Computed values

asymmetric 90° grain boundary (0 0 -1)/(2 -1 0) in D022 Al3Ti; LAK + Landauer transport (remark: the same calculation in r2SCAN missed its lab check on pure metals' clean boundaries); ASR (area-specific resistance): 3.04 fΩ m²; average electron reflection coefficient, incident from the (0 0 -1) grain: 59.8 %; average electron reflection coefficient, incident from the (2 -1 0) grain: 61.9 %; Landauer conductance per unit area: 0.2002 ×10¹⁵ S/m²
individual Cu adatom on Rh(111) in the presence of 0.25 ML of coadsorbed S; transition-state theory on RPBE with PBEsol's prefactor (remark: not checked against measurements; the added element's arrangement is assumed); hopping rate per path in the easiest direction at 25 °C: 3.2e+08 s⁻¹; hopping rate per path in the easiest direction at 100 °C: 1.8e+09 s⁻¹; hopping rate per path in the easiest direction at 250 °C: 1.2e+10 s⁻¹; hopping rate per path in the easiest direction at 400 °C: 3.5e+10 s⁻¹
gas-phase DEA pathway of FeF2(CO) with FeF2⁻ as the ionic fragment and CO as the neutral fragment; PBE0-D3(BJ)//ωB97X-D3(BJ) (remark: not checked against measurements); reaction threshold energy from thermochemistry at 0 K: -0.88 eV
bare W(110), reaction Ru(tmm)(CO)3 → Ru(CO)3* + tmm* (Ru(tmm)(CO)3 = tricarbonyl(trimethylenemethane)ruthenium), 1.13 nm² cell; optB88-vdW//r2SCAN+rVV10 (remark: r2SCAN+rVV10 missed its lab check on barriers; a higher saddle may lie on the way; the adsorbed molecule has a nearly broken bond); surface reaction barrier starting from the adsorbed state: 0.91 eV
Cu/Rh(2 ML)/Ir(111) (single adatom, pseudomorphic film); RPBE (remark: the same calculation in r2SCAN+rVV10 missed its lab check on metal adatoms; the added element's arrangement is assumed); energy of adsorption from the free atom (negative for stable adsorption): -2.626 eV
gas-phase ion-pair formation e⁻ + SiMeF2 → SiMeF⁺ + F⁻ + e⁻; CCSD(T)//ωB97X-D3(BJ) (remark: not checked against measurements); reaction threshold energy from thermochemistry at 0 K: 10.69 eV
SiOCH, modeled as methylated amorphous SiO2 with 2.8 Si-CH3 and 1.4 OH per nm², reaction OH* + APTES → C9H22NO3Si* + H2O (APTES = (3-aminopropyl)triethoxysilane), slab cell with a surface area of 1.45 nm²; r2SCAN+rVV10 (remark: one patch of a glass that a learned potential made; the slab may have a lower form); Si–N bond length of the newly formed bond in the product: 1.69 Å
(CH3)3CNH2 adsorbed on Mo/N-terminated β-Mo2N(001); rev-vdW-DF2 (remark: this method missed its lab check); E_ads (negative if bound): -1.59 eV; energy of formation from CH4(g), NH3(g) and H2(g): 1.01 eV
a-InGaZnO (In:Ga:Zn = 1:2:1) with one O atom replaced by N, substituting for O that had Zn neighbors at 1.93, 1.94 and 2.01 Å and one Ga at 2.02 Å, Fermi energy at the conduction band edge, with respect to ½N2 and ½O2; DFT-r2SCAN (remark: a learned potential made the glass; not checked against measurements, and a related check on crystals missed; a single hole may be bound too weakly; one site in one model); formation energy of the defect in the 0 charge state: 4.82 eV
monoclinic hafnium(IV) oxide, Cu_i defect, net spin moment: 1 μB for charge +2, 0 μB for charge +1; HISS (remark: one vibration describes it poorly; the host also self-traps holes; such barriers missed their lab check, and real ones can be far lower); classical barrier to hole trapping by the defect in charge state +1, from configuration-coordinate curves: 0.54 eV; hole capture barrier from Marcus theory (initial charge state +1): 0.19 eV
wurtzite polymorph of BeO, unstrained; DFT (LDA); a-axis length: 2.665 Å; c lattice parameter: 4.329 Å
CH3CCH adsorbed on Ru(0001); r2SCAN+rVV10//rev-vdW-DF2 (remark: the same calculation in rev-vdW-DF2 missed its lab check); E_ads (negative if bound): -3.38 eV; energy of formation from CH4(g) and H2(g): 1.93 eV
monoclinic zirconium(IV) oxide, Fe_Zr defect, charge -1, spin 5/2, about C1 symmetry, nucleus: Zr with 7 O at 2.03 to 2.31 Å, 3.83 Å from the atom with the most spin; DD-PBE0 on HSE06 geometries (remark: not checked against measurements); quadrupole interaction constant eQV_zz/h for zirconium-91: -24.9 MHz
SiCl4 adsorbed on Si-terminated NiSi2(111) precovered with 2.6 Me-amd per nm², 1.54 nm² cell, Me-amd: N,N'-dimethylacetamidinate; r2SCAN+rVV10//rev-vdW-DF2 (remark: the same calculation in rev-vdW-DF2 missed its lab check on clean surfaces); E_ads (negative if bound): -0.42 eV
titanium monosilicide (TiSi) [Pnma], one F atom captured by the Ti monovacancy, F coordination: 3 Ti + 3 Si; DFT-r2SCAN (remark: not checked against measurements); binding energy of interstitial fluorine to the vacancy excluding ZPE (positive for attraction): 1.44 eV; binding energy E_b between the vacancy and the F interstitial (zero-point vibrations included, positive if binding is favourable): 1.46 eV
oxygen vacancy in amorphous In–Zn–O (In:Zn = 2:1), model 7 (168 atoms/cell), Fermi level at E_C, reservoir ½O2; DFT-r2SCAN (remark: a learned potential made the glass; not checked against measurements; corrected for the glass's own relaxation); formation plus migration energy for long-range diffusion, from the lowest-energy site, charge state +2: 2.35 eV
one Co atom on free-standing pristine monolayer 1H-MoSe2, where it lands, in a periodic sheet of 81 atoms; HSE06+rVV10 on r2SCAN+rVV10 geometries; E_HOMO − E_vac (atom side): -4.53 eV; E_LUMO vs. vacuum level on the side with the atom: -3.72 eV
fluorine atom replacing selenium in a free-standing GaSe monolayer; DFT-HSE06 (remark: not checked against measurements); neutral defect formation energy referenced to F2 gas and solid Se: -0.64 eV
h-BN-like GaN with 50% In substitution on the cation sublattice, layers constrained to be planar, fully relaxed, single Ga24In24N48 SQS; r2SCAN+rVV10 (remark: not checked against measurements); a-axis length: 3.514 Å; c lattice parameter: 4.831 Å
gas-phase reaction ZnH(OEt) → Zn(OEt) + H; r2SCAN-D4//PBE0-D3(BJ); BDE_298: 331.9 kJ mol⁻¹
rutile TiO2 with 2 Al_Ti and 1 V_O per 8-f.u. cell, energetically most favorable arrangement found, (001) epilayer strained to match RuO2, Cm space group, axes of the rutile parent cell with a ≤ b, single-domain fixed-cell response at 0 K; DFT (LDA) (remark: the same calculation in r2SCAN+rVV10 missed its lab check; r2SCAN+rVV10 missed a lab check of how strain shifts anatase's soft mode; undoped rutile TiO2 comes out much too soft); out-of-plane ΔP at 1 MV/cm (softer polarity): 5.64 μC cm⁻²; stored energy density U (E = 1 MV/cm, out of plane, softer polarity): 2.83 J/cm³
amorphous In-Ga-Zn oxide (In:Ga:Zn = 2:3:1), O atom (bonded to 3 In and 1 Ga; 3.17 Å from the defect) at an O vacancy holding two H (charge +2; as one H on metal and a hydroxyl; the missing O was bonded to 2 In, 1 Ga and 1 Zn; nearest metals Ga at 1.8 Å, In at 2.2 Å, Zn at 2.5 Å, In at 2.5 Å and In at 3.6 Å); DFT-r2SCAN (remark: not checked against measurements; a learned potential made the glass; without the cell's charged background, about 0.2 eV higher per unit of positive charge; with the core hole its sign may differ); initial-state ΔBE(O 1s) vs. the O mean in the defect-free film: 0.55 eV; ΔE_B(O 1s, initial state) with respect to the same site in the defect-free cell: 0.24 eV
HfZrO4 [Pc], C on O's site next to Si on Hf's site, polar orthorhombic phase, Hf and Zr in alternate (001) planes, charge -2, on the O site with 2 Hf at 2.13 to 2.25 Å and 2 Zr at 2.13 to 2.26 Å, atom: Si with 3 O at 1.68 to 1.71 Å and 1 C at 1.82 Å, part of the defect; DFT-r2SCAN; ground-state q_Bader(Si): 2.99 e
In2O3 (amorphous), In atom (bonded to 5 O at 2.08 to 2.24 Å), pristine structure from quench run 1; DFT-r2SCAN (remark: such values missed their lab check, which had only other elements; a learned potential made the glass; the sign means little, as η is near 1); C_Q(¹¹⁵In): -269 MHz; η (EFG): 0.97